the SiHSeF(1 0 1) surface in Pm was studied in r²SCAN+rVV10, where its E_surf equals 0.14 J/m^2.
the SnHfBa2O6(0 0 1) surface in P4/mmm was studied in r2SCAN, where its E_surf equals 1.18 J/m^2.
Within r²SCAN+rVV10, the VBaO3Cl(0 0 1) surface in Pnma is found to have an E_surf of 0.47 J/m^2.
The (110) surface of Sc2OsGa in Fm-3m was studied in r2SCAN, where its E_surf equals 1.61 J/m^2.
Within r2SCAN, the (110) surface of OsTeS in P213 is found to have an E_surf of 1.29 J/m^2.
The (10-12) surface of Nd3BeAlS7 in P63 was studied in r2SCAN (remark: may be polar), where its E_surf equals 0.64 J/m^2.
the GaTa3Si5(1 3 0) surface in C2 was studied in r2SCAN, where its E_surf equals 2.28 J/m^2.
The (10-10) surface of wurtzite InSb in P63mc was studied in r²SCAN+rVV10, where its E_surf equals 0.48 J/m^2.
Within r²SCAN+rVV10, the Ga2Lu2SrOS6(0001) surface in P312 is found to have an E_surf of 0.72 J/m^2.
Within PBEsol, the Al3Ti2(2 0 1) surface in C2/m is found to have an E_surf of 1.67 J/m^2.
the Sn2(AsO4)(PO4)(OH)2·2H2O(1 0 -1) surface in P1 was studied in r2SCAN (remark: may be polar), where its E_surf equals 0.57 J/m^2.
Within r2SCAN, the (10-11) surface of KPb4V3O12 in P-3 is found to have an E_surf of 0.39 J/m^2.
The (110) surface of MnFe3Al4 in P4/mmm was studied in r2SCAN, where its E_surf equals 1.83 J/m^2.
the PdRb2GeO4(0 0 1) surface in P42/m was studied in r2SCAN (remark: perhaps lowered by a distortion), where its E_surf equals 0.88 J/m^2.
The (21-30) surface of GdO in P63/mmc was studied in r²SCAN+rVV10, where its E_surf equals 1.34 J/m^2.
the Ni20Mg3B6(1 0 0) surface in Fm-3m (spin polarisation off) was studied in r2SCAN, where its E_surf equals 2.41 J/m^2.
the Nb3Te2Br4(1 0 -1) surface in P-1 was studied in r²SCAN+D4, where its E_surf equals 0.21 J/m^2.
Within r²SCAN+rVV10, the (111) surface of Ag4PbMg13In2Te20 in I-4 (remark: may be polar) is found to have an E_surf of 0.49 J/m^2.
Within r2SCAN, the (10-10) surface of LiNi2Ge2 in P-3m1 (no spin) is found to have an E_surf of 1.01 J/m^2.
Within r²SCAN+rVV10, the InPb2Te2Br(0 6 1) surface in Cmcm is found to have an E_surf of 0.28 J/m^2.
Within r2SCAN, the (111) surface of NaLi15O8 in F-43m is found to have an E_surf of 0.47 J/m^2.
The (100) surface of Ba2AuI3 in P21/m was studied in r²SCAN+rVV10, where its E_surf equals 0.30 J/m^2.
Within r²SCAN+U+rVV10, the V4Li2O11(1 1 0) surface in C2/m is found to have an E_surf of 0.27 J/m^2.
Within r2SCAN, the La2Si3(0 1 0) surface in Cmcm is found to have an E_surf of 0.71 J/m^2.
Within r2SCAN, the SnMgNa2Si4O12(1 0 0) surface in P2/c is found to have an E_surf of 1.41 J/m^2.
Within r2SCAN, the type-I clathrate Zn3Ba4Si20(2 1 1) surface is found to have an E_surf of 0.88 J/m^2.
Within r2SCAN, the (311) surface of Fe2TiAl in Fm-3m is found to have an E_surf of 2.15 J/m^2.
Within r2SCAN, the NiLa2N(1 1 1) surface in Cmcm (spin polarisation off) is found to have an E_surf of 0.74 J/m^2.
Within r2SCAN, the Ta2FeN3(10-10) surface in P63/mmc is found to have an E_surf of 2.30 J/m^2.
Within r2SCAN, the Sr12Tl10O17(0001) surface in P-3m1 is found to have an E_surf of 0.07 J/m^2.
Within r2SCAN, the AlRe2Mo(2 1 1) surface in Fm-3m is found to have an E_surf of 2.96 J/m^2.
the ThCr2Si2-type Ir2SmSi2(1 0 5) surface was studied in r2SCAN, where its E_surf equals 1.85 J/m^2.